Formula, Symmetry, Functional, Remark, Result
ordered YMn2Sn0.5Si1.5, #38, HSE06, doubtful, E_form -0.5 eV per atom
intermetallic Ta2PtPd, #65, HSEsol, -, aggregate shear-wave velocity V_S 2.567 km/s; elastic Debye temperature θ_D 341.5 K